Computed values

Compound, Symmetry, Functional, Mean distance d_avg of the 2 nearest atoms from the I site [Å]
copper(II) iodide, C2/m, rev-vdW-DF2, 2.620